{"formula": "LaBi5O9", "sg": "Cm", "xc": "r2SCAN+rVV10", "volume [Å³/atom]": 17}
{"formula": "Na3Li2Cu3Ti4O12", "sg": "C2/m", "xc": "r2SCAN+U", "density [g/cm³]": 4.21, "energy above competing phases [meV/atom]": 2}
{"formula": "Nb2VO4", "sg": "Pnnm", "xc": "r2SCAN+U", "largest atomic moment [μB]": 2.16, "lead of parallel spins over the best other order [meV per magnetic atom]": -158}
{"formula": "Sn6Ge", "sg": "P42/ncm", "xc": "DFT (r2SCAN)", "volume [Å³/atom]": 34}